{"formula": "orthorhombic Na2HgBrCl3", "sg": "Amm2", "xc": "PBEsol", "one-third of the trace of the high-frequency dielectric tensor": 3.283, "polarization-averaged long-wavelength refractive index": 1.812}
{"formula": "Mg3BN3", "sg": "P4/mmm", "case": "+1.6% biaxial strain in the (001) plane", "xc": "r2SCAN", "lattice parameter a [Å]": 3.126, "c [Å]": 7.802, "crystal density [g/cm³]": 2.739, "average nearest-neighbor distance [Å]": 1.750, "min. Mg–1NN distance [Å]": 2.005, "longest Mg bond length in the first coordination shell [Å]": 2.279, "experiment": "Mg3BN3 (tetragonal, high-pressure phase): density = 2.75 g/cm³"}
{"formula": "tetragonal Cu2CoGeSe4", "sg": "I-42m", "xc": "r2SCAN", "cell volume per atom [A^3/atom]": 21}
{"formula": "monoclinic intermetallic Sc2VPd3", "sg": "P2/m", "xc": "PBEsol", "density of electronic states g(E) within roughly 0.4 eV on either side of the Fermi level [states/eV per atom]": 0.901, "spin polarisation of the electronic states near the Fermi level [%]": 28.52, "highest zone-center phonon frequency of the computed cell [cm-1]": 245.7, "maximum local spin moment [Bohr magnetons]": 2.210}
{"formula": "hexagonal intermetallic YRu", "sg": "P63/mmc", "xc": "HSE06", "formation energy per atom [eV/atom]": -0.4}
{"formula": "tetragonal intermetallic Rh2PdAl", "sg": "P4/mmm", "xc": "HISS", "remark": "without LO-TO splitting", "highest optical phonon frequency at Γ [cm-1]": 277}
{"formula": "tetragonal intermetallic Zr2AgAl", "sg": "P4/mmm", "case": "uniaxially strained by +1.5% along [110]", "xc": "r2SCAN", "mean transverse normal strain [%]": -0.478}
{"formula": "La2AgIn3", "sg": "P3m1", "xc": "HISS+SOC", "cell volume per atom [A^3/atom]": 28}